Simulation summary

ScInSeTe2 (R3m) by rev-vdW-DF2 -> energy per atom referenced to the R3̄m-ordered phase with 0% unlike pairs 15.03 meV atom⁻¹
Pb₂Cd₂SnSe₅ (R3̄m, no. 166), ordered R3̄m structure with 25% unlike-atom pairs by r2SCAN -> energy per atom referenced to the R3̄m-ordered phase with 0% unlike pairs -3.839 meV atom⁻¹
Bi₂Sb₂Se₃Te₃ (R3̄m, no. 166), ordered R3̄m structure with 20% unlike-atom pairs by revTPSS (remark: doubtful: it includes the strain energy of another functional's geometry) -> energy per atom referenced to the R3̄m-ordered phase with 0% unlike pairs 6.391 meV atom⁻¹
Zr2WTi2C5 (R-3m), R-3m order with 25% unlike pairs by HSE06 (remark: doubtful: it includes the strain energy of another functional's geometry) -> energy per atom referenced to the R3̄m-ordered phase with 0% unlike pairs 7.786 meV atom⁻¹
Sc2In2AlN5 (R3m), R3m order with 25% unlike pairs by PBEsol -> energy per atom referenced to the R3̄m-ordered phase with 0% unlike pairs 11.57 meV atom⁻¹